First-principles data

[r²SCAN] Ag3Pd2Sr2 [C2/m]: width of hyperbolic range = 0.00 eV, mean interband ε2 from 800 to 2500 nm = 28
[r2SCAN+rVV10] Bi2AuPtSr [P2_1/m]: width of hyperbolic range = 0.00 eV, mean interband ε2 from 800 to 2500 nm = 33
[r²SCAN] CuPd2Mg3Y3 [P-62m]: width of hyperbolic range = 0.00 eV, mean interband ε2 from 800 to 2500 nm = 43
[r²SCAN] In2Cu2Mg [Pmmn]: width of hyperbolic range = 0.00 eV, mean interband ε2 from 800 to 2500 nm = 22
[r²SCAN] GaCuSr [P-62m]: width of hyperbolic range = 0.00 eV, mean interband ε2 from 800 to 2500 nm = 33
[r²SCAN] Ni4TaB2 [Cmmm]: width of hyperbolic range = 0.00 eV, mean interband ε2 from 800 to 2500 nm = 48
[r²SCAN] SnPd2Ni2Si [P4mm]: width of hyperbolic range = 0.00 eV, mean interband ε2 from 800 to 2500 nm = 38
[r²SCAN] Fe8Co [I4/mmm]: width of hyperbolic range = 0.00 eV, mean interband ε2 from 800 to 2500 nm = 19
[r²SCAN] Au4Sr3Si2 [C2/m]: width of hyperbolic range = 0.00 eV, mean interband ε2 from 800 to 2500 nm = 40
[r²SCAN] Ag2La2Sr [P4/mbm]: width of hyperbolic range = 0.00 eV, mean interband ε2 from 800 to 2500 nm = 37
[r²SCAN] Pd6SbTe2 [I4mm]: width of hyperbolic range = 0.00 eV, mean interband ε2 from 800 to 2500 nm = 40
[r²SCAN] Sn2Pd2La [P4/nmm]: width of hyperbolic range = 0.00 eV, mean interband ε2 from 800 to 2500 nm = 27
[r²SCAN] RhRu4Y5 [P4/mmm]: width of hyperbolic range = 0.00 eV, mean interband ε2 from 800 to 2500 nm = 15
[r²SCAN] Zn2Nd [Imma]: width of hyperbolic range = 0.00 eV, mean interband ε2 from 800 to 2500 nm = 37
[r2SCAN+rVV10] La3Se2S [Immm]: width of hyperbolic range = 0.00 eV, mean interband ε2 from 800 to 2500 nm = 6.2
[r²SCAN] Au2Mg4Ge [R-3m]: width of hyperbolic range = 0.00 eV, mean interband ε2 from 800 to 2500 nm = 48
[r²SCAN] SnAg3Ca4 [R-3m]: width of hyperbolic range = 0.00 eV, mean interband ε2 from 800 to 2500 nm = 28
[r²SCAN] Au2Sc3 [P4/mbm]: width of hyperbolic range = 0.00 eV, mean interband ε2 from 800 to 2500 nm = 42
[r²SCAN] Hf6CoP2 [P-62m]: width of hyperbolic range = 0.00 eV, mean interband ε2 from 800 to 2500 nm = 32
[r²SCAN] Pd4MgBa2Ge3 [P-4m2]: width of hyperbolic range = 0.00 eV, mean interband ε2 from 800 to 2500 nm = 32
[r²SCAN] Ir2NiCa2 [Immm]: width of hyperbolic range = 0.63 eV, mean interband ε2 from 800 to 2500 nm = 15
[r2SCAN+rVV10] Bi2GaLa [P6/mmm]: width of hyperbolic range = 0.00 eV, mean interband ε2 from 800 to 2500 nm = 36
[r²SCAN] Ga3Pd4MgLa2 [P-4m2]: width of hyperbolic range = 0.00 eV, mean interband ε2 from 800 to 2500 nm = 37
[r²SCAN] ZnPt5Ge [P4/mmm]: width of hyperbolic range = 0.00 eV, mean interband ε2 from 800 to 2500 nm = 38
[r²SCAN] Zn17Ho2 [R-3m]: width of hyperbolic range = 0.00 eV, mean interband ε2 from 800 to 2500 nm = 49
[r²SCAN] Ga4Au4Ba3 [Immm]: width of hyperbolic range = 0.00 eV, mean interband ε2 from 800 to 2500 nm = 39
[r²SCAN] GaPd6La2Si [Pmmn]: width of hyperbolic range = 0.00 eV, mean interband ε2 from 800 to 2500 nm = 38
[r²SCAN] Al4GaAu3Sr2 [P-4m2]: width of hyperbolic range = 0.00 eV, mean interband ε2 from 800 to 2500 nm = 31
[r²SCAN] Cu3Rh2La [P6/mmm]: width of hyperbolic range = 0.00 eV, mean interband ε2 from 800 to 2500 nm = 45
[r²SCAN] Cu12Y [I4/mmm]: width of hyperbolic range = 0.00 eV, mean interband ε2 from 800 to 2500 nm = 56
[r²SCAN] SnSc2S [R3m]: width of hyperbolic range = 0.00 eV, mean interband ε2 from 800 to 2500 nm = 24
[r²SCAN] Co3Sc2Si [R-3m]: width of hyperbolic range = 0.00 eV, mean interband ε2 from 800 to 2500 nm = 45